DFT results

* 2H-MoS₂ [P6₃/mmc], defect pair of N substituting for S and N substituting for S, polytype 2H, measured unit-cell dimensions, charge q = 0: r2SCAN (remark: such values missed their lab check, which had only other elements) initial-state Mo 3d core-level binding-energy shift relative to the perfect crystal, averaged over 3 atoms 1.9 Å from the defect center 0.17 eV, initial-state S 2p core-level binding-energy shift relative to the perfect crystal, averaged over 11 atoms 3.5 Å from the defect center 0.00 eV, initial-state Mo 3d core-level binding-energy shift relative to the perfect crystal, averaged over 5 atoms 4.8 Å from the defect center -0.03 eV, initial-state shift in S 2p core-electron binding energy (ΔCEBE) from its perfect-crystal value, for a single atom 5.9 Å from the defect center 0.00 eV